BiF3 (Pnma); r²SCAN; bulk/shear modulus ratio 1.76; longitudinal sound velocity vL 3.75 km s⁻¹; transverse elastic wave velocity vt 2.13 km s⁻¹; average acoustic velocity 2.37 km s⁻¹; Debye characteristic temperature 298 K; minimum lattice contribution to the thermal conductivity 0.80 W m-1 K-1
ScSbO4 (P2_1/c, no. 14); r²SCAN; bulk/shear modulus ratio 1.89; longitudinal sound velocity vL 7.85 km s⁻¹; transverse elastic wave velocity vt 4.37 km s⁻¹; average acoustic velocity 4.87 km s⁻¹; Debye characteristic temperature 636 K; minimum lattice contribution to the thermal conductivity 1.8 W m-1 K-1
Ag4Zn5Ga2 (P2/m, no. 10); r²SCAN (remark: metallic, and in good metals electrons carry most of the heat); bulk/shear modulus ratio 3.06; longitudinal sound velocity vL 3.91 km s⁻¹; transverse elastic wave velocity vt 1.87 km s⁻¹; average acoustic velocity 2.10 km s⁻¹; Debye characteristic temperature 249 K; minimum lattice contribution to the thermal conductivity 0.67 W m-1 K-1
SrNb8O14 (Pbam, no. 55); r²SCAN; bulk/shear modulus ratio 1.77; longitudinal sound velocity vL 7.35 km s⁻¹; transverse elastic wave velocity vt 4.17 km s⁻¹; average acoustic velocity 4.64 km s⁻¹; Debye characteristic temperature 598 K; minimum lattice contribution to the thermal conductivity 1.6 W m-1 K-1
SrAg2SnSe2S2 (C2, no. 5); r²SCAN+rVV10; bulk/shear modulus ratio 2.89; longitudinal sound velocity vL 3.44 km s⁻¹; transverse elastic wave velocity vt 1.67 km s⁻¹; average acoustic velocity 1.88 km s⁻¹; Debye characteristic temperature 192 K; minimum lattice contribution to the thermal conductivity 0.44 W m-1 K-1
CdSbS2Br (C2/m); r²SCAN; bulk/shear modulus ratio 1.71; longitudinal sound velocity vL 3.42 km s⁻¹; transverse elastic wave velocity vt 1.96 km s⁻¹; average acoustic velocity 2.18 km s⁻¹; Debye characteristic temperature 221 K; minimum lattice contribution to the thermal conductivity 0.47 W m-1 K-1
magnesium tetraboride (MgB4) (Pnma, no. 62); r²SCAN; bulk/shear modulus ratio 1.38; longitudinal sound velocity vL 11.3 km s⁻¹; transverse elastic wave velocity vt 6.88 km s⁻¹; average acoustic velocity 7.60 km s⁻¹; Debye characteristic temperature 1093 K; minimum lattice contribution to the thermal conductivity 3.3 W m-1 K-1
C7H6N6O2 (P-1); r²SCAN+rVV10; bulk/shear modulus ratio 3.03; longitudinal sound velocity vL 3.95 km s⁻¹; transverse elastic wave velocity vt 1.89 km s⁻¹; average acoustic velocity 2.13 km s⁻¹; Debye characteristic temperature 296 K; minimum lattice contribution to the thermal conductivity 0.94 W m-1 K-1
CaYCu2Sn2 (P-3m1); r²SCAN (remark: metallic, and in good metals electrons carry most of the heat); bulk/shear modulus ratio 1.57; longitudinal sound velocity vL 4.31 km s⁻¹; transverse elastic wave velocity vt 2.53 km s⁻¹; average acoustic velocity 2.81 km s⁻¹; Debye characteristic temperature 296 K; minimum lattice contribution to the thermal conductivity 0.65 W m-1 K-1
Ca2Mg3Pt2 (C2/m); r²SCAN (remark: metallic, and in good metals electrons carry most of the heat); bulk/shear modulus ratio 2.10; longitudinal sound velocity vL 4.07 km s⁻¹; transverse elastic wave velocity vt 2.19 km s⁻¹; average acoustic velocity 2.45 km s⁻¹; Debye characteristic temperature 259 K; minimum lattice contribution to the thermal conductivity 0.59 W m-1 K-1
CoFeAlO4 (P4122); r²SCAN+U; bulk/shear modulus ratio 2.30; longitudinal sound velocity vL 8.02 km s⁻¹; transverse elastic wave velocity vt 4.21 km s⁻¹; average acoustic velocity 4.71 km s⁻¹; Debye characteristic temperature 647 K; minimum lattice contribution to the thermal conductivity 2.0 W m-1 K-1
Sc2RhCuAl4 (Amm2, no. 38); r²SCAN (remark: metallic, and in good metals electrons carry most of the heat); bulk/shear modulus ratio 1.72; longitudinal sound velocity vL 6.63 km s⁻¹; transverse elastic wave velocity vt 3.79 km s⁻¹; average acoustic velocity 4.21 km s⁻¹; Debye characteristic temperature 491 K; minimum lattice contribution to the thermal conductivity 1.2 W m-1 K-1